Simulation summary

| formula | system | functional | remark | energy of the highest occupied electronic state in the slab's upper half, with the vacuum level at zero [eV] | E_CBM − E_vac for the slab's top half [eV] |
|---|---|---|---|---|---|
| hydroxylated (111) surface of MgO bearing 13.1 bridging OH groups per nm², following uptake of 1.1 HCl molecules per nm² | 0.92 nm² slab cell | r²SCAN+rVV10 | - | -6.17 | -1.59 |
| GaAs(110) slab, initially bare, with O surface coverage of 8.9 atoms per square nanometre | 1.35 nm² slab cell | HSE06//r²SCAN+rVV10 | a rebuilt layer, which a real surface needn't reach; r2SCAN+rVV10 missed its lab check on level shifts | -5.92 | -3.71 |
| HCl-exposed hydroxylated m-ZrO2(001) (starting surface 7.5 bridging OH/nm², HCl uptake 0.9 per nm²) | 1.07 nm² slab cell | HSE06//r²SCAN+rVV10 | - | -7.63 | -2.42 |
| H-terminated Ge(111) (one H per top Ge atom) with 7.2 H per nm² replaced by Cl | 1.25 nm² slab cell | r²SCAN+rVV10 | this method missed its lab check on level shifts | -6.14 | -5.44 |